We ran r²SCAN+rVV10 on Ag3NpCl7 [Cm] and found that its calculated min. direct gap is 1.08 eV and its calculated band gap including spin-orbit coupling is 1.09 eV.
We ran r²SCAN+rVV10 on CsRb(SeH)2 [I4/m] and found that its calculated min. direct gap is 3.41 eV.